{"formula": "Cu4 In1 La1", "sg": "F-43m", "case": "neutral La(Cu), 24-site supercell, all Δμ = 0 relative to the elemental phases", "xc": "PET-MAD-S 1.6 (machine-learned potential)", "formation enthalpy [eV]": 1.9}
{"formula": "CoAu8", "sg": "I4/mmm", "case": "(100) surface, 13.0 Å film", "xc": "r2SCAN", "remark": "not the ground state", "magnetic moment [μ_B/atom]": 0.2}
{"formula": "Al2 Ga1 Ni4 Y1", "sg": "R-3m", "xc": "HISS", "calculated band gap [eV]": 0.0}
{"formula": "Nb3 Pd1", "case": "thin film exposing the (010) face, parent-cubic {110} orientation, thickness of about 9 Å, with replacement of the outermost niobium by zirconium", "xc": "HSE06", "density of states within about 0.2 eV of the Fermi energy [states/eV per atom]": 0.942}
{"formula": "2H-BaNiO3", "sg": "P63/mmc", "case": "As(Ni), 1-in-6 replacement", "xc": "SCAN+rVV10", "remark": "doubtful: it includes the strain energy of another functional's geometry", "substitutional energy [eV]": -1.0}
{"formula": "ordered Hf0.5Zr0.5SnS4", "sg": "C2/m", "case": "As(S) (next to 1 Hf, 1 Sn and 1 Zr), 1-in-32 replacement", "xc": "PBEsol", "net spin magnetic moment per cell [μB]": 1.018, "maximum local spin moment [μB]": 0.369}
{"formula": "Cd1 Sb2", "sg": "I4122", "case": "Te(Sb), 1-in-16 replacement", "xc": "GAM", "remark": "doubtful: it includes the strain energy of another functional's geometry", "substitutional energy [eV]": -0.1}
{"formula": "Fe2 Nb2 O7", "sg": "C2/m", "case": "(110) surface plane, 10.0 Å slab", "xc": "r2SCAN", "VBM depth below vacuum [eV]": 4.8}
{"formula": "As2 Hf1 Ni2", "sg": "P-3m1", "case": "(11-20) surface plane, 7.9 Å slab", "xc": "vdW-DF-C09", "work function Φ [eV]": 4.5}
{"formula": "C2 N2 Nb1 Zr3", "sg": "P-6m2", "case": "neutral Vac(Zr) (next to 3 C and 3 N), supercell of 32 atoms", "xc": "PBEsol", "density of states within about 0.4 eV of the Fermi energy [states/eV per atom]": 0.311}
{"formula": "Co3 Cu2 Ni5", "sg": "P3m1", "case": "Al(Ni) (site 5 of 5), dopant: Al, 20%", "xc": "LDA", "density of states within about 0.4 eV of the Fermi energy [states/eV per atom]": 1.139, "spin polarization around the Fermi energy [%]": -57.63, "maximum local spin moment [μB]": 1.659}
{"formula": "Al4B2As3Sb3", "sg": "Cm", "case": "Bi substituting for Sb (site 2 of 3), 1 in 9", "xc": "PBEsol+D3(BJ)", "remark": "doubtful: it includes the strain energy of another functional's geometry", "substitutional energy [eV]": 0.7}
{"formula": "rock-salt SrS", "sg": "Fm-3m", "case": "(001) surface plane, 14.9 Å slab", "xc": "LDA", "remark": "doubtful: it includes the strain energy of another functional's geometry", "surface energy γ [J m-2]": 0.5}
{"formula": "C3 S2 Ti6", "sg": "C2/m", "xc": "MACE-MPA-0 (machine-learned potential)", "VRH shear modulus G [GPa]": 88.23, "polycrystalline Young's modulus (Hill) [GPa]": 219.3, "maximum phonon frequency at Γ (simulation cell) [cm⁻¹]": 515.3, "ν_VRH": 0.243, "longitudinal wave velocity of the polycrystalline aggregate [km s⁻¹]": 7.630, "v_t (polycrystal) [km s⁻¹]": 4.447}
{"formula": "Ca1 Co2 Sn2", "sg": "I4/mmm", "xc": "r2SCAN", "length of lattice vector a [Å]": 4.210, "length of lattice vector c [Å]": 11.16, "calculated density [g/cm³]": 6.638, "⟨d_NN⟩ [Å]": 2.649, "shortest interatomic distance [Å]": 2.480}
{"formula": "Cu2 Mo1 Se4", "sg": "P-42m", "case": "atomically thin sheet, 1-layer slab", "xc": "HSE06", "electron affinity (EA) [eV]": 4.2}